DFT results

compound & system & method & adiabatic electron affinity EA_ad [eV] \\
\hline
gaseous Si(CF3)Cl & name: chloro(trifluoromethyl)silicon & CCSD(T)//ωB97X-D3(BJ) & 1.76 \\